Computed values

compound	case	theory	remark	result
Si self-diffusion along the Σ3 (112)[1-10] symmetric tilt grain boundary in diamond-cubic Si	Q = 0	PBEsol	not checked against measurements; a filled level lies in the conduction band, so the defect's own charge may not be the cell's; not relaxed in its magnetic state	activation energy in the easiest direction minus the bulk value -1.20 eV
Co diffusion along the Σ13 (431)[-111] symmetric tilt grain boundary in fcc Cu	-	RPBE	the same calculation in r2SCAN missed its lab check; may depend on the cell's width	activation energy in the easiest direction minus the bulk value -0.61 eV; Qgb − Qv + E_seg (minimum over directions, E_seg < 0 for segregation) -0.60 eV
in-plane Mn diffusion at the Cu(111)/TiN(111) coincidence interface (Ti-terminated TiN)	commensurate 4:3 interface supercell, rotated 30°, TiN strained -2.4%/-2.4%	RPBE	the same calculation in r2SCAN missed its lab check; an idealized interface	activation energy in the easiest direction minus the bulk value -0.31 eV; Qgb − Qv + E_seg (minimum over directions, E_seg < 0 for segregation) -0.35 eV
diffusion of Re along the Mo(110)–TiN(111) coincidence boundary, TiN being Ti-terminated	commensurate 14:13 interface supercell, rotated 0.8°, TiN strained 0.2%/-2.7%	r²SCAN	this method missed its lab check; an idealized interface; may depend on the cell's width	activation energy in the easiest direction minus the bulk value -0.26 eV; Qgb − Qv + E_seg (minimum over directions, E_seg < 0 for segregation) -0.58 eV